DFT results

Compound; Symmetry; Case; Functional; Work function [eV]
NRe2(10-10) surface; P6_3/mmc, No. 194; t_film = 5.0 Å; DFT (PBE); 4.90